Computed values

With PBEsol at r²SCAN's lattice, we obtain for an oxygen-on-fluorine substitution (O_{F}) in fluorite CaF2 (-1 charge state, Td symmetry) an interatomic distance d_O–Ca from the defect O, averaged over 4 adjacent Ca atoms of 2.208 Å.